{"formula": "third transition state in the aqueous cleavage of the In-O bond of In(OH)2(H2O)-OIn(OH)2(H2O) (a cluster model of In2O3) by two HF", "case": "3 further explicit waters, etchant at 1 mol/L, its parts already together, a path on which the metal first binds the new group; at this point: In-O breaks", "xc": "ωB97M-V/SMD//B3LYP-D4", "Wiberg bond order between the central In and the leaving O": 0.05, "intrinsic atomic orbital (IAO) charge on the In center [e]": 1.66, "q_IAO(leaving O) [e]": -0.92}